Calculated properties

[r2SCAN+rVV10] chalcopyrite CuGaTe2(110) surface: VBM depth below vacuum = 4.9 eV
[the study of adsorption in BEEF-vdW (on RPBE's structures)] Co3P(110) surface (space group #82): BEEF-vdW error estimate for E_ads(O) = 0.17 eV
[optB86b-vdW] CuSr (space group #194): E_form = -0.1 eV per atom
[r2SCAN meta-GGA] Ge3Sr2 (space group #63): volume per atom = 27 Å³ per atom